{"compound": "LiAgO", "space_group": "Cmmm", "method": "r²SCAN+D3(BJ)-ATM", "remark": "doubtful: the cell and its end members may not have kept one structure", "mixing energy relative to Li2O and Ag2O in the P42/mnm structure [meV per atom]": -28.09}